[derived from the RPA on formation and cohesion (on r2SCAN's orbitals)] spinel SnInCuS4 (Imma): formation energy per S atom by the RPA = -1.08 eV